DFT results

monolayer WS2 with an adsorbed Ti_4 cluster, minimum-energy configuration found, non-reacted with the surface by HSE06+D3(BJ)//r²SCAN+rVV10 (remark: the same calculation in r2SCAN+rVV10 missed its lab check; the intact adatom is only metastable) -> average adatom–adatom binding energy per atom of the cluster, isolated-adatom reference (positive = attractive) 1.12 eV